Simulation summary

Q: What does rSCAN give for tetragonal B2NP (P-4m2, tetragonal)?
A: The theoretical smallest direct gap is 0.698 eV.

Q: What does r²SCAN give for LaScIn2O6 (R-3) (-1.6% uniaxial strain along [11-20])?
A: The energy relative to the unstrained cell is 2.212 meV/atom and the uniaxial stress, positive in tension is -2.902 GPa.

Task: estimate the r²SCAN result for rhombohedral Ga2Al5P4Sb3 (R3m, rhombohedral) (+3% biaxial strain in the (11-20) plane).
Answer: lowest optical phonon at the zone centre (negative if imaginary) 36.70 cm⁻¹

Task: estimate the PBEsol result for rhombohedral zinc tin phosphide ZnSnP2 (R3m, rhombohedral) (on the lattice of ZnSnAs2) (remark: without LO-TO splitting).
Answer: highest zone-center phonon frequency 297 cm-1

Q: What does PBEsol+D3(BJ) give for trigonal calcium aluminum carbide CaAl2C2 (P-3m1, trigonal) (at 8 GPa)?
A: The theoretical band gap is 0.71 eV.

Q: What does r²SCAN give for orthorhombic strontium indium copper sulfide SrInCuS3 (Cmcm, orthorhombic)?
A: The bulk modulus is 60 GPa.

Q: What does PET-OMat-S (machine-learned potential) give for tetragonal SrRuIrGa2 intermetallic (I-4m2, tetragonal)?
A: The lowest optical phonon at the zone centre (negative if imaginary) is 39.52 cm⁻¹.

Task: estimate the LDA result for tetragonal In3BN2P2 (P-4m2, tetragonal) (-1.5% biaxial strain in the (001) plane).
Answer: theoretical band gap 0.00 eV